Calculated properties

Within DFT-HSE06, a Ni-for-Si substitution in amorphous Si33.33O66.67 (remark: this method failed its lab check; a learned potential made the glass; HSE06 spreads holes too much in silica) is found to have a σ[ε(+1/0)] over sites, level referenced to the VBM of 0.41 eV.
Within DFT-HSE06, a Co-for-Al substitution in amorphous Al50N50 (remark: this method failed its lab check in oxides; a learned potential made the glass) is found to have a σ[ε(0/-1)] over sites, level referenced to the VBM of 0.35 eV.
Ag at an interstitial site in amorphous Si42.86N57.14 was studied in DFT-HSE06 (remark: this method failed its lab check in oxides; a learned potential made the glass; the carrier often lies away from the defect; often metastable), where its σ[ε(+3/+1)] over sites, level referenced to the VBM equals 0.36 eV.
Ni on Zn's site in amorphous InGaZnO4 was studied in DFT-HSE06 (remark: this method failed its lab check; a learned potential made the glass), where its σ[ε(+1/0)] over sites, level referenced to the VBM equals 0.36 eV.